Computed values

Q: What does SOGGA give for a neutral palladium vacancy defect (site 2 of 2) in ZnPd$_{4}$Sc$_{5}$ (space group P4/mmm) (40-atom supercell)?
A: The density of electronic states g(E) within roughly 0.4 eV on either side of the Fermi level is 0.793 states/eV per atom.

Task: estimate the HSE06 hybrid DFT result for lanthanum substituting for calcium in ZrY$_{2}$CaAs$_{4}$ (space group P2/m) (1 in every 4 substituted).
Answer: density of electronic states g(E) within roughly 0.4 eV on either side of the Fermi level 0.118 states/eV per atom

Q: What does rVV10 give for neutral antisite tin on the selenium sublattice in SnHfSe$_{2}$Te$_{2}$ (space group P-3m1) (24-atom supercell)?
A: The density of electronic states g(E) within roughly 0.4 eV on either side of the Fermi level is 0.344 states/eV per atom.

Q: What does DFT (PBEsol) give for In substituting for Sn in La9ScSn2 (space group P4/mmm) (1 in 4)?
A: The density of electronic states g(E) within roughly 0.4 eV on either side of the Fermi level is 1.278 states/eV per atom.